Computed values

According to r2SCAN+rVV10, the nickel interstitial (Ni(i)) in α-GeSe in Pnma, No. 62 (remark: this charge state isn't settled) has a Bader charge on Ni for defect charge state q = +2 of 0.38 e. At the RPBE + a Boltzmann size-effect model level, L12 TiIr3 in Pm-3m (averaged over orientations, single crystal with fully diffuse surfaces) (remark: not checked against measurements; its bulk resistivity comes from a calculation that missed its lab check) shows an electrical resistivity as a 5 nm thin film at 295 K of 21.7 μΩ-cm, an electrical resistivity as a 10 nm thin film at 295 K of 17.6 μΩ-cm, an electrical resistivity as a 20 nm thin film at 295 K of 15.5 μΩ-cm and an electrical resistivity as a 50 nm thin film at 295 K of 14.2 μΩ-cm. At the r²SCAN level, an O atom (bonded to 2 In, 1 Ga and 1 Zn; 2.36 Å from the defect) at an O vacancy holding one H (charge -1; as H on metal; the missing O was bonded to 2 In and 1 Ga; nearest metals Ga at 1.7 Å, In at 1.8 Å, In at 2.2 Å, Ga at 3.3 Å and Zn at 3.5 Å) in InGaZnO4 quenched into the amorphous state at 3 K ps⁻¹ (remark: not checked against measurements; a learned potential made the glass; it may ionize in a larger cell; metals trap two of the electrons, and in HSE06 such forms are almost never as stable as charge +1; without the cell's charged background, about 0.2 eV higher per unit of positive charge; with the core hole its sign may differ) shows an O 1s binding energy shift without final-state effects, relative to the O average in the defect-free film of -0.06 eV and an initial-state chemical shift of the O 1s XPS binding energy from the same atom's defect-free value of -0.02 eV. According to harmonic transition-state theory on optB88-vdW//rev-vdW-DF2, the transfer of one CH3 group from adsorbed Al(Me-amd)(CH3)2 to the Al/Sc-terminated Al3Sc(111) surface to leave adsorbed Al(Me-amd)(CH3) (Me-amd: N,N'-dimethylacetamidinate) (remark: the same calculation in rev-vdW-DF2 missed its lab check on barriers) has a log10 of the forward rate coefficient in s⁻¹ at 200 °C of 7.8, a log10 of the forward rate coefficient in s⁻¹ at 300 °C of 8.9, a log10 of the forward rate coefficient in s⁻¹ at 400 °C of 9.6, a log10 of the backward rate constant in site⁻¹ s⁻¹ at 300 °C and unit coverages of 5.8 and a log10 of the reaction probability per incident gas molecule at 300 °C of -0.5. According to harmonic transition-state theory on rev-vdW-DF2, the surface reaction SiHOCH(CH2N(CH3)2)(CH3)(ads) → SiOCH(CH2N(CH3)2)(CH3)(ads) + H(ads) on Cu(111) (remark: this method missed its lab check on barriers; a lower path, on which other bonds change too, may exist) has a log10 of the forward rate coefficient in s⁻¹ at 200 °C of 7.7, a log10 of the forward rate coefficient in s⁻¹ at 300 °C of 8.7, a log10 of the forward rate coefficient in s⁻¹ at 400 °C of 9.3 and a log10 of the backward rate constant in site⁻¹ s⁻¹ at 300 °C and unit coverages of 10.1. At the r²SCAN level, W on In's site next to interstitial O in bixbyite In2O3 in Ia-3 (charge +1, on the In site with 6 O at 2.13 to 2.23 Å, atom: O with 1 W at 1.84 Å, 2 In at 2.20 to 2.32 Å and 2 O at 2.32 to 2.39 Å, part of the defect) shows a ground-state q_Bader(O) of -1.09 e and a change in O Bader charge relative to the perfect crystal of 0.20 e. At the r2SCAN+rVV10 level, the alpha-PbO2-type polymorph of TiO2 with 2 gallium and 2 antimony co-substituted for titanium in every 8 formula units (lowest-energy configuration found, zero stress) (remark: this method missed its lab check; these methods wrongly put other TiO2 phases below rutile; the α-PbO2-type cell's phonons weren't tested) shows an E_rel (rutile reference) of 32.2 meV per formula unit. According to DFT-LDA, Y,Sc-codoped polar orthorhombic (Pca2_1) HfO2 with Y on 3.12% and Sc on 3.12% of the cation sites and compensating vacancies on 1.56% of the O sites (fully relaxed, one Hf30YScO63 SQS, uniform shift-across (SA) switching path through Pbcm, O passing through the cation planes) (remark: not checked against measurements) has an activation barrier for ferroelectric switching of 162.3 meV per formula unit, a relative energy of the reversed state (initial state = 0, dopants not redistributed) of 2.8 meV per formula unit and a c-axis spontaneous polarization, half the polarization change on switching of 66.9 μC/cm2.